rev-vdW-DF2 gives Hf₂SSe₃ (P3m1, #156) a mh* (harmonic average over directions) of 0.250 m₀, a GH of 25.43 GPa, a Young's modulus (Voigt–Reuss–Hill average) of 61.68 GPa, a C11 of 125.2 GPa and a C12 of 24.81 GPa.
mBEEF predicts that γ-MnS (P6₃mc, #186) (remark: not the ground state) has a calculated electronic band gap of 0.72 eV.
MS0 predicts that NdOI (P4/nmm, #129) (fixed NdOAt cell) has a largest atomic spin magnetic moment of 2.571 Bohr magnetons.
CHGNet 0.3.0 (machine-learned potential) gives the Ti-Co-Ru-Al compound Ti₃Co₃RuAl (C222₁, #20) (shear strain of +4.5% between the [100] and [010] directions) an E_strained − E_unstrained of 3.405 meV per atom and a shear stress τ of 1.383 GPa.